Calculated properties

Calculations on calcite-type ScBO3 (R-3c) with r2SCAN yield a mean Bader charge (Sc) of 2.19 e, a mean Bader charge (B) of 2.42 e and a mean Bader charge (O) of -1.54 e.
Calculations on ZrSeCl (Pmmn) with r2SCAN+rVV10 yield a mean Bader charge (Zr) of 1.89 e, a mean Bader charge (Se) of -1.19 e and a mean Bader charge (Cl) of -0.70 e.
Calculations on Hg2GaCl (P21/m) with r2SCAN+rVV10 yield a mean Bader charge (Hg) of -0.01 e, a mean Bader charge (Ga) of 0.71 e and a mean Bader charge (Cl) of -0.70 e.
With r2SCAN, we obtain for RbSr2RuO5 (Immm, no. 71) a mean Bader charge (Rb) of 0.83 e, a mean Bader charge (Sr) of 1.58 e, a mean Bader charge (Ru) of 2.08 e and a mean Bader charge (O) of -1.21 e.
Calculations on Mn2CrO6 (P-31m, no. 162) with r2SCAN+U yield a mean Bader charge (Mn) of 2.02 e, a mean Bader charge (Cr) of 2.07 e and a mean Bader charge (O) of -1.02 e.
With r2SCAN, we obtain for Fe2AlGe (P4/mmm, no. 123) a mean Bader charge (Fe) of -0.72 e, a mean Bader charge (Al) of 1.66 e and a mean Bader charge (Ge) of -0.23 e.
With r2SCAN+rVV10, we obtain for CsK3S2 (P-4m2, no. 115) a mean Bader charge (Cs) of 0.71 e, a mean Bader charge (K) of 0.79 e and a mean Bader charge (S) of -1.54 e.
With r2SCAN+rVV10, we obtain for U(P2S6)2 (I41/a, no. 88) a mean Bader charge (U) of 2.17 e, a mean Bader charge (P) of 1.61 e and a mean Bader charge (S) of -0.72 e.